Computed values

* Ca4Al2(CO3)(OH)12·5H2O (space group P1): r²SCAN+rVV10 d_NN(H–O) 0.96 Å, d_NN(C–O) 1.28 Å, d_NN(Al–O) 1.89 Å, d_NN(Ca–O) 2.33 Å
* Ba8Pt3Au (space group R-3m): r²SCAN+rVV10 d_NN(Ba–Pt) 3.11 Å, d_NN(Ba–Au) 3.23 Å
* RuY₃Sr (space group Pmma): DFT-r2SCAN d_NN(Y–Ru) 2.72 Å, d_NN(Sr–Y) 3.83 Å
* V₃AlO₆ (space group C2): r²SCAN+U d_NN(Al–O) 1.79 Å, d_NN(V–O) 1.89 Å
* Ga₂Pt₂YLi (space group P3̄m1): DFT-r2SCAN d_NN(Pt–Ga) 2.51 Å, d_NN(Li–Ga) 2.77 Å, d_NN(Y–Pt) 3.08 Å
* Cu2TiF8 (space group C2/m): r²SCAN+U+rVV10 d_NN(Cu–F) 1.85 Å, d_NN(Ti–F) 1.88 Å
* Rh₄VGe₂ (space group R3̄m): DFT-r2SCAN d_NN(Rh–Ge) 2.48 Å, d_NN(V–Rh) 2.53 Å
* MgYSe₂ (space group R3m): DFT-r2SCAN d_NN(Mg–Se) 2.71 Å, d_NN(Y–Se) 2.93 Å
* Ce₃LaSe₄ (space group Cmmm): r²SCAN+rVV10 d_NN(Ce–Se) 2.99 Å, d_NN(La–Se) 3.03 Å
* Ce₂PbRb₃S₆ (space group C2/m): r²SCAN+rVV10 d_NN(Ce–S) 2.80 Å, d_NN(Pb–S) 2.97 Å, d_NN(Rb–S) 3.24 Å
* SnAuGdTe₃ (space group Cmcm): r²SCAN+rVV10 d_NN(Au–Te) 2.77 Å, d_NN(Gd–Te) 3.12 Å, d_NN(Sn–Te) 3.20 Å
* Sr₃N₂ (space group C2/m): DFT-r2SCAN d_NN(Sr–N) 2.49 Å
* FeMn₂Ta₃ (space group P4/mmm): DFT-r2SCAN d_NN(Ta–Mn) 2.63 Å, d_NN(Ta–Fe) 2.64 Å
* Hf2BSb (space group P63/mmc): DFT-r2SCAN d_NN(Hf–B) 2.38 Å, d_NN(Hf–Sb) 2.99 Å
* Zn₃MgCa₂ (space group P6₃/mmc): DFT-r2SCAN Zn–Zn nearest-neighbor distance 2.73 Å, d_NN(Mg–Zn) 2.86 Å, d_NN(Ca–Zn) 3.28 Å
* RuCoGd (space group Imma): DFT-r2SCAN d_NN(Co–Ru) 2.59 Å, d_NN(Gd–Co) 2.97 Å
* AgIrSr₃ (space group C2/m): DFT-r2SCAN Ir–Ir nearest-neighbor distance 2.44 Å, d_NN(Sr–Ir) 2.91 Å, Ag–Ag nearest-neighbor distance 2.99 Å, d_NN(Sr–Ag) 3.25 Å
* MgTl₂NaBr₅ (space group Cmc2₁): r²SCAN+rVV10 d_NN(Mg–Br) 2.68 Å, d_NN(Na–Br) 2.72 Å, d_NN(Tl–Br) 3.19 Å
* CaPb2As2O6 (space group C2/m): DFT-r2SCAN d_NN(As–O) 1.71 Å, d_NN(Ca–O) 2.36 Å, d_NN(Pb–O) 2.42 Å
* Cu₄Pt₃ (space group R3): DFT-r2SCAN Cu–Cu nearest-neighbor distance 2.61 Å, d_NN(Pt–Cu) 2.61 Å
* LaMnRuGe2 (space group I-4m2): DFT-r2SCAN d_NN(Mn–Ge) 2.49 Å, d_NN(Ru–Ge) 2.49 Å, d_NN(La–Ge) 3.23 Å
* C₂H₁₀Cl₂N₂Pt (space group P4/mnc): r²SCAN+rVV10 d_NN(N–H) 1.02 Å, d_NN(H–C) 1.09 Å, d_NN(N–Pt) 2.07 Å, d_NN(Pt–Cl) 2.32 Å
* Sr2Ir4AlGe3 (space group P-4m2): DFT-r2SCAN d_NN(Ir–Ge) 2.49 Å, d_NN(Ir–Al) 2.51 Å, d_NN(Sr–Ir) 3.25 Å
* AgLiBr₂ (space group P3m1): r²SCAN+rVV10 d_NN(Li–Br) 2.51 Å, d_NN(Ag–Br) 2.65 Å